Computed values

rhombohedral Ga<sub>7</sub>AlP<sub>2</sub>As<sub>6</sub> in R3, neutral As vacancy defect (VAs) (next to 1 Al and 3 Ga), 32-atom cell, from the pure elements by DFT-PBEsol → energy of formation 2.18 eV
trigonal SiGe in P3m1, neutral Ge vacancy defect (VGe) (site 1 of 3), under +1.5% of biaxial strain in the (0001) plane ({111} on the underlying cubic axes), 24-atom cell, Ge-rich by DFT (LDA) (remark: doubtful: it includes the strain energy of another functional's geometry) → energy of formation 3.30 eV
rhombohedral Al<sub>4</sub>C<sub>3</sub>, neutral Al vacancy defect (VAl) (site 2 of 2), 28-atom cell, C-rich by DFT (r2SCAN) (remark: doubtful: it includes the strain energy of another functional's geometry) → energy of formation 4.47 eV
Sr4CaCl10 in Immm, neutral Ca-on-Sr antisite (site 2 of 2), 30-atom cell, from the pure elements by PET-OMat-S+D3(BJ) (machine-learned potential) → energy of formation 0.48 eV
rhombohedral MgInAlO<sub>4</sub> in R3m, neutral interstitial Cu atom (Cu<sub>i</sub>), 28-atom cell, from the pure elements by DFT-PBE → energy of formation 4.24 eV
orthorhombic Al<sub>4</sub>PAs<sub>3</sub> in Pmm2, neutral P-on-As antisite (PAs) (site 1 of 2), 32-atom cell, from the pure elements by DFT (r2SCAN) → energy of formation -0.21 eV
W2Mo2S5Se3 in P3m1, neutral Mo vacancy (site 2 of 2), 36-atom cell, from the pure elements by r²SCAN+rVV10 (remark: doubtful: it includes the strain energy of another functional's geometry) → energy of formation 6.05 eV
LiAuCuIn in F-43m, neutral Cu-on-Li antisite, 32-atom cell, from the pure elements by SevenNet-l3i5 (machine-learned potential) → energy of formation 0.90 eV
rocksalt HfC in Fm-3m, neutral interstitial N atom (N<sub>i</sub>), 32-atom cell, from the pure elements by MACE-MPA-0 (machine-learned potential) → energy of formation 2.28 eV
BiSbAs2O10 in P-1, neutral O vacancy (site 3 of 5), 28-atom cell, from the pure elements by DFT-PBEsol → energy of formation 0.36 eV
rhombohedral HfTi<sub>3</sub>N<sub>4</sub> in R-3m, neutral N vacancy defect (VN) (next to 6 Ti), 32-atom cell, from the pure elements by DFT (r2SCAN) → energy of formation 3.12 eV
monoclinic Zr<sub>2</sub>Ta<sub>5</sub>C<sub>7</sub> in C2/m, neutral C vacancy defect (VC) (site 2 of 4), 28-atom cell, from the pure elements by DFT-PBE (remark: doubtful: it includes the strain energy of another functional's geometry) → energy of formation 0.64 eV